Task: estimate the rev-vdW-DF2 result for one Ru-for-Si substitution 4.5 Å deep in CoSi2(111) with Si termination.
Answer: z(Ru) − z(top atoms of clean surface) -4.52 Å, off-center displacement of Ru 0.02 Å, r(Ru–nearest Co) 2.32 Å, r(Ru–nearest Si) 2.67 Å, Bader charge of the ruthenium atom -0.12 e and maximum atomic displacement d_max in the host 0.06 Å